DFT results

- orthorhombic Cu7Pt5 (space group Cmmm, orthorhombic): BEEF-vdW (remark: doubtful: it includes the strain energy of another functional's geometry) formation energy from the elements -0.1 eV/atom